## tetragonal ZnIrMnTa [I-4m2]
DFT (r2SCAN) results
mean net atomic charge of Ta from Bader analysis: 1.17 e
mean net atomic charge of Mn from Bader analysis: 0.42 e
mean net atomic charge of Ir from Bader analysis: -1.73 e
mean net atomic charge of Zn from Bader analysis: 0.14 e

## K2Nd2PaSe6 [C2/m]
r2SCAN+rVV10 results
first-neighbor distance r(Pa–Se): 2.87 Å
first-neighbor distance r(Nd–Se): 2.96 Å
first-neighbor distance r(K–Se): 3.30 Å

## triclinic C9H11AlO2Se [P-1]
r2SCAN+rVV10 results
bulk/shear modulus ratio: 2.14
speed of longitudinal sound waves: 3.12 km s⁻¹
shear sound velocity: 1.68 km s⁻¹
mean sound speed: 1.87 km s⁻¹
Debye temperature (ΘD): 253 K
amorphous limit of the lattice thermal conductivity: 0.75 W/mK

## orthorhombic C4H6CuO5 [Pmn21]
r2SCAN+rVV10 results
Js: 0.084 T

## monoclinic AgBaAsTe3 [P21/m]
r2SCAN+rVV10 results
first-neighbor distance r(As–Te): 2.70 Å
first-neighbor distance r(Ag–Te): 2.88 Å
first-neighbor distance r(Ba–Te): 3.44 Å

## Y2SiO4(CO3) [P-1]
DFT (r2SCAN) results
Y 4d PDOS per atom integrated over occupied states: 1.1
occupied Y 4d band center relative to the valence band maximum: -3.35 eV
Si 3p PDOS per atom integrated over occupied states: 0.9
occupied Si 3p band center relative to the valence band maximum: -4.10 eV
C 2p PDOS per atom integrated over occupied states: 1.4
occupied C 2p band center relative to the valence band maximum: -6.11 eV

## monoclinic BiCs3F7 [Cm]
DFT (r2SCAN) results
F 2p PDOS per atom integrated over occupied states: 5.7
occupied F 2p band center relative to the valence band maximum: -2.95 eV

## AgAuS4 [P2/c]
hybrid DFT (HSE06) results
theoretical band gap: 1.0 eV